Computed values

1. Cu2HgSiS4 (Pmn21), Cr substituting for Si, 1 in 4: LC-ωPBE theoretical widest band gap in the vicinity of the Fermi level 5.822 eV, theoretical energy gap between occupied and unoccupied states 5.822 eV, total spin moment ms of the cell 2 μB, largest single-site spin moment (m_max) 2.119 μB
2. Hg3Zn5S8 (Pm, no. 6), neutral Va_Hg defect (site 1 of 3), relative to the pure elements, supercell of 32 atoms: hybrid DFT (HSE06) (remark: doubtful: it includes the strain energy of another functional's geometry) E_form 3.32 eV
3. KAgZrF6 (P312, no. 149): hybrid DFT (HSE06) theoretical widest band gap in the vicinity of the Fermi level 5.464 eV, theoretical energy gap between occupied and unoccupied states 5.464 eV
4. NpOS (P4/nmm), As substituting for S, 1 in 8: DFT (r2SCAN) total spin moment ms of the cell 23 μB, largest single-site spin moment (m_max) 2.777 μB
5. MnFe4Ni15 (P4/mmm, no. 123), Mo_Fe defect (site 1 of 2), doped with 25% molybdenum: LDA (VWN) density of states within about 0.4 eV of the Fermi energy 0.963 states/eV per atom, degree of spin polarisation around EF -30.53 %, total spin moment ms of the cell 18.84 μB, largest single-site spin moment (m_max) 3.269 μB
6. tetragonal zircon BiVO4 (I41/amd), P substituting for O, 1 in 24: DFT (PBEsol) theoretical energy gap between occupied and unoccupied states 0.504 eV
7. (001)-oriented HfZr2C3 surface (I4/mmm, no. 139), slab thickness = 13.9 Å: DFT (r2SCAN) workfunction 3.95 eV
8. Rh5Ge7 (I4mm), neutral Rh vacancy (5-fold site), 36-atom cell, Ge-rich: hybrid DFT (HSE06) (remark: doubtful: it includes the strain energy of another functional's geometry) E_form 2.39 eV
9. AgNb3O8 (Cm, no. 8), S_O defect (site 7 of 8), doped with 4.17% sulfur: hybrid DFT (HSE06) lattice parameter a 13.25 angstrom, lattice constant b 3.853 angstrom, cell length c 7.320 angstrom, ⟨dNN⟩ (dopant site, 3-fold coordination) 2.438 angstrom, change in cell volume per atom 3.291 %
10. MgSc2Ir (P4/mmm), (110) surface, 13.2 Å film: PET-OMAD-S (machine-learned potential) specific surface energy 1.12 J/m^2
11. TiTaO4 (P21/c, no. 14): r2SCAN+rVV10 (remark: doubtful: it includes the strain energy of another functional's geometry) ΔEf -3.20 eV atom⁻¹
12. SrAuP (P213, no. 198): DFT (r2SCAN) ΔEf -0.95 eV atom⁻¹
13. Mn2PAs (Pmn21, no. 31), neutral Va_As defect, 32 atoms per supercell: DFT-LDA density of states within about 0.4 eV of the Fermi energy 0.617 states/eV per atom, degree of spin polarisation around EF -32.66 %, total spin moment ms of the cell 27.83 μB, largest single-site spin moment (m_max) 2.765 μB
14. Na2ZnGeO4 (Pc, no. 7), N_O defect (site 1 of 4), 1/16 substitution: LAK total spin moment ms of the cell 1 μB, largest single-site spin moment (m_max) 0.598 μB
15. (11-20)-oriented LiBa2AgP2 surface (P-6m2, no. 187), slab thickness = 4.4 Å: N12 (remark: doubtful: it includes the strain energy of another functional's geometry) specific surface energy 0.54 J/m^2
16. wurtz-stannite Cu2ZnSiS4, In_Zn defect, 1/4 substitution: DFT (PBEsol) total spin moment ms of the cell 0.926 μB, largest single-site spin moment (m_max) 0.206 μB
17. L12 Pt3Sn (Pm-3m, no. 221), Co_Pt defect, 1/24 substitution: DFT (r2SCAN) density of states within about 0.4 eV of the Fermi energy 0.322 states/eV per atom, degree of spin polarisation around EF -20.62 %, largest single-site spin moment (m_max) 2.007 μB
18. LaRhGa (P4/nmm, no. 129), neutral H_i defect, relative to the pure elements, supercell of 24 atoms: r2SCAN+D3(BJ)-ATM E_form -0.78 eV
19. (110)-oriented ZrAlMoN3 surface (I4mm, no. 107), slab thickness = 8.6 Å: DFT-LDA workfunction 3.43 eV
20. Mg2In5Bi (Pbam, no. 55), neutral Va_Mg defect, 32 atoms per supercell: DFT (r2SCAN) density of states within about 0.4 eV of the Fermi energy 0.421 states/eV per atom
21. RbLiCl2 (Cmcm, no. 63): DFT (PBEsol) ΔEf -1.94 eV atom⁻¹
22. SnSi15 (P3m1, no. 156), neutral Va_Si defect (site 9 of 15), supercell of 64 atoms, under silicon-rich conditions: hybrid DFT (HSE06) (remark: doubtful: it includes the strain energy of another functional's geometry) E_form 3.63 eV
23. CoAlGe (P4/nmm), Si substituting for Ge, 1 in 8: DFT (r2SCAN) lattice parameter a 3.911 angstrom, cell length c 5.474 angstrom, ⟨dNN⟩ (dopant site, 10-fold coordination) 2.581 angstrom, change in cell volume per atom -0.770 %
24. TaZrS4 (P2/m), neutral Zr vacancy, 24-atom cell: HSE06+D3(BJ) density of states within about 0.4 eV of the Fermi energy 0.016 states/eV per atom